## zincite (zinc oxide), indium-vacancy pair (InZn–VZn), charge +1, spin 1, about Cs symmetry, nucleus: Zn with 4 O at 1.94 to 2.00 Å, 2.0 Å from the atom with the most spin, mean of 2 alike, the lower in isotropic coupling's size of 2 such
HSE results
remark: the isotropic part lacks core polarization
⁶⁷Zn Fermi contact parameter a: -9.34 MHz
axial component (A∥ − A$_{iso}$)/2 of the ⁶⁷Zn hyperfine tensor: -0.87 MHz

## InGaZnO$_{4}$ (IGZO) in P2/m, aluminum-zinc pair (AlGa–ZnGa), Ga and Zn ordered in rows, charge 0, spin 1/2, about Cs symmetry, nucleus: Zn with 4 O at 1.94 to 1.99 Å, part of the defect, 2.54 Å from the atom with the most spin
PBEsol on HSE06 geometries results
remark: the isotropic part lacks core polarization
⁶⁷Zn Fermi contact parameter a: -11.6 MHz
axial component (A∥ − A$_{iso}$)/2 of the ⁶⁷Zn hyperfine tensor: 4.17 MHz